Computed values

orthorhombic dinickel germanide; r2SCAN; maximum ρλ over the transport axes 13.9 ×10⁻¹⁶ Ω m²
Sr4NiRh2C5 [C2/m]; r2SCAN; plasma energy ħω_p 1.80 eV; rms electron group velocity at EF 2.38 ×10⁵ m/s; interconnect figure of merit ρλ 41.6 ×10⁻¹⁶ Ω m²; smallest principal plasma frequency 0.65 eV; maximum Drude plasma frequency 2.61 eV; resistivity scaling figure of merit ρλ for the best axis 21.6 ×10⁻¹⁶ Ω m²
NbSe3 [Cmcm]; r2SCAN+rVV10; plasma energy ħω_p 4.50 eV; rms electron group velocity at EF 7.69 ×10⁵ m/s; interconnect figure of merit ρλ 21.4 ×10⁻¹⁶ Ω m²; smallest principal plasma frequency 1.71 eV; maximum Drude plasma frequency 6.90 eV; resistivity scaling figure of merit ρλ for the best axis 11.4 ×10⁻¹⁶ Ω m² [experimental value: NbSe3 (P21/m): plasma energy = 1.15 eV (along chain direction)]
triclinic BaCu(SeO4)2 [P-1, No. 2]; r2SCAN; bulk modulus B 50 GPa
orthorhombic Ca2Pd5Au4 [Fmmm, No. 69]; r2SCAN; spectral width of the hyperbolic regime 0.00 eV; average interband dielectric loss factor ε″ over the 800–2500 nm band 30
Ba3Bi [P21/m]; r2SCAN+rVV10; μ_0M_s 0.046 T; spin polarisation P(EF) -34 %
trigonal Ca2SnTe3 [P-3m1, No. 164]; r2SCAN+rVV10; electron density-of-states effective mass 1.2 m_0; conduction band effective density of states Nc at 300 K 3.2e+19 per cm³; energy separation between the two lowest conduction bands 0.29 eV; hole mass 0.41 m_0; density of states effective mass of holes 0.38 m_0; hole effective density of states (Nv) at 300 K 5.9e+18 per cm³
rhombohedral CaIn2P2 [R-3m, No. 166]; r2SCAN+rVV10; EFG Vzz (Ca) 0.52 ×10²¹ V/m²; asymmetry parameter η of the Ca EFG tensor 0.00; modulus of the calcium nuclear quadrupole coupling e²Qq/h 0.518 MHz; max. NQR freq. (Ca) 0.111 MHz; EFG Vzz (In) -10.4 ×10²¹ V/m²; asymmetry parameter η of the In EFG tensor 0.00
rhombohedral SrZrSb2 [R3m, No. 160]; r2SCAN+rVV10; maximum ρλ over the transport axes 62.9 ×10⁻¹⁶ Ω m²
orthorhombic NiGaAlO4 [Imma, No. 74]; r2SCAN+U shifted to the HSE06 gap; long-wavelength refractive index 1.87; electronic contribution to the dielectric constant 3.48; n(589 nm) 1.89; birefringence in the long-wavelength limit 0.004; birefringence (λ = 589 nm) 0.005; Abbe number 44
triclinic C7H7N5O2S [P-1, No. 2]; r2SCAN+rVV10; ΔE(VB1–VB2) 0.07 eV
Ba3Zn2As2P2 [C2/m]; r2SCAN+rVV10; As–As nearest-neighbor distance 2.46 Å; shortest Zn–P bond length 2.47 Å; shortest Ba–P bond length 3.15 Å